{"formula": "Co3AgPd2Sb6", "sg": "R-3", "xc": "optB86b-vdW", "remark": "doubtful: it includes the strain energy of another functional's geometry", "energy of mixing from CoPdSb2 and CoAgSb2 in the P-3m1 structure [meV/atom]": 6.790}